DFT results

With ωB97X-D3(BJ), we obtain for gaseous SeF4 (name: selenium tetrafluoride) a shortest center-to-ligand Se-F distance of 1.692 angstrom, a longest center-to-ligand Se–F distance of 1.775 angstrom, a smallest F–Se–F bond angle of 86 ° and a largest F–Se–F bond angle of 168 °.